Relaxed structures from a DFT study of the reaction O-H* + SiHMe(OEt)2 → O-SiHMe(OEt)* + EtOH (first ligand exchange) on hydroxylated α-Al2O3(0001), with 15.3 bridging OH per nm²

They can include metastable forms, forms that only their symmetry keeps from distorting, and reference structures, such as a clean host or a free molecule. Many lattices were held, and may come from another functional. Learned potentials proposed many of the starting structures, and made any amorphous part.

A slab (49 Al, 3 C, 29 H, 85 O and 1 Si atoms), relaxed in r2SCAN+rVV10 with the first 35 atoms held:
167
Lattice="12.5758 0 0 -6.2879 10.891 0 0 0 25" pbc="T T F"
Al 0.001 0 6
Al 8.085 1.556 6
Al 3.594 3.112 6
Al -0.897 4.668 6
Al 7.187 6.224 6
Al 2.696 7.78 6
Al -1.796 9.335 6
O 11.002 0.59 6.137
O 1.299 1.069 6.137
O 3.871 1.453 6.137
O 6.511 2.146 6.137
O 9.383 2.625 6.137
O -0.621 3.009 6.137
O 2.019 3.702 6.137
O 4.892 4.181 6.137
O 7.464 4.565 6.137
O -2.472 5.258 6.137
O 0.401 5.737 6.137
O 2.972 6.121 6.137
O 5.612 6.814 6.137
O -4.091 7.293 6.137
O -1.519 7.677 6.137
O 1.121 8.369 6.137
O 3.994 8.848 6.137
O 6.565 9.233 6.137
O -3.37 9.925 6.137
O -0.498 10.404 6.137
O 2.074 10.789 6.137
Al 5.391 1.038 7.002
Al 0.899 2.594 7.002
Al 8.984 4.149 7.002
Al 4.492 5.705 7.002
Al 0.001 7.261 7.002
Al -4.491 8.817 7.002
Al 3.594 10.373 7.002
Al 2.695 0.519 7.279
Al 10.78 2.074 7.279
Al 6.289 3.631 7.277
Al 1.798 5.187 7.28
Al -2.694 6.742 7.277
Al 5.389 8.299 7.28
Al 0.9 9.854 7.277
O 4.278 0.068 8.278
O 6.788 0.56 8.275
O 9.6 0.932 8.276
O -0.213 1.622 8.278
O 2.297 2.118 8.284
O 5.109 2.49 8.279
O 7.87 3.178 8.277
O 10.381 3.671 8.272
O 0.621 4.042 8.281
O 3.376 4.73 8.284
O 5.886 5.223 8.277
O 8.698 5.599 8.273
O -1.115 6.29 8.274
O 1.4 6.781 8.275
O 4.204 7.15 8.283
O 6.97 7.846 8.277
O -3.092 8.34 8.274
O -0.282 8.711 8.274
O 2.479 9.403 8.273
O 4.992 9.895 8.275
O -4.773 10.269 8.278
Al 8.088 1.554 9.148
Al -0.897 4.666 9.143
Al 7.184 6.222 9.144
Al -1.792 9.333 9.145
Al 0.001 0 9.154
Al 3.599 3.109 9.15
Al 2.692 7.784 9.154
Al 5.394 1.036 9.606
Al 0.897 2.596 9.612
Al 8.979 4.149 9.601
Al 4.482 5.707 9.613
Al 0.003 7.261 9.602
Al -4.494 8.82 9.604
Al 3.593 10.371 9.607
O 0.202 5.626 10.448
O 8.306 7.187 10.449
O 3.804 8.738 10.447
O 8.363 0.122 10.457
O 11.19 0.477 10.464
O 1.114 0.969 10.469
O 3.87 1.676 10.455
O 6.701 2.036 10.458
O 9.196 2.52 10.459
O -0.63 3.229 10.451
O 2.212 3.593 10.498
O 4.696 4.08 10.482
O 7.464 4.791 10.456
O -2.293 5.145 10.456
O 2.956 6.315 10.48
O 5.802 6.699 10.46
O -1.515 7.901 10.455
O 1.313 8.254 10.453
O 6.567 9.462 10.456
O -3.18 9.812 10.46
O -0.678 10.297 10.461
Al 2.697 0.512 11.376
Al 10.779 2.068 11.378
Al 6.298 3.639 11.379
Al 1.765 5.178 11.395
Al -2.692 6.743 11.372
Al 5.394 8.305 11.392
Al 0.916 9.84 11.378
Al 12.554 0.014 11.732
Al 8.063 1.576 11.714
Al 3.588 3.12 11.719
Al -0.938 4.685 11.704
Al 7.184 6.257 11.705
Al 2.708 7.781 11.727
Al -1.81 9.352 11.709
O 5.141 2.648 12.534
O 0.592 4.216 12.545
O 6.947 0.435 12.609
H 4.85 0.584 12.618
O 9.602 1.103 12.562
O -0.425 1.545 12.627
O 2.483 1.978 12.633
H 0.32 2.172 12.638
O 7.662 3.103 12.621
O 10.523 3.552 12.601
H 8.424 3.709 12.647
O 6.048 5.134 12.602
O 8.715 5.767 12.557
O -1.323 6.215 12.609
H 4.491 6.444 12.629
O 1.546 6.659 12.562
H -0.581 6.845 12.594
O 4.25 7.38 12.57
O 6.792 7.776 12.601
O -2.934 8.222 12.599
H 7.542 8.395 12.627
O -0.271 8.873 12.568
O 2.278 9.304 12.615
O 5.124 9.78 12.582
O -4.758 10.435 12.558
O -2.204 10.873 12.619
O 3.173 4.597 12.745
H 3.045 9.905 12.653
H 7.366 0.147 13.425
H 2.949 1.62 13.396
H -1.636 3.263 13.418
H 6.454 4.842 13.424
H -2.527 7.928 13.419
H 5.381 9.405 13.428
H 9.77 1.368 13.466
H 5.358 2.773 13.458
H 0.756 4.48 13.461
H 8.872 6.05 13.459
H 1.508 6.588 13.516
H -0.127 9.187 13.462
H -4.6 10.67 13.472
Si 3.23 4.604 14.368
H 3.871 3.341 14.847
H 5.059 6.236 14.839
H 1.36 2.547 15.044
O 1.688 4.6 15.008
H 3.484 6.978 15.018
C 4.04 6.052 15.186
H -0.005 3.571 15.496
C 1.079 3.448 15.605
H 4.056 5.848 16.262
C 1.454 3.331 17.065
H 2.532 3.189 17.178
H 0.949 2.473 17.516
H 1.165 4.233 17.61
